Calculated properties

Formula, Symmetry, System, Method, Result
Mg2BN2Br, "C2/c, no. 15", -, AFQMC on cohesion (with the RPA's size correction), AFQMC atomization energy per atom 4.671 eV atom⁻¹; correlation share of E_coh 32 %
A15 V3Ge, "Pm-3n, no. 223", (100) surface plane, r2SCAN, surface energy γ 2.3 J/m²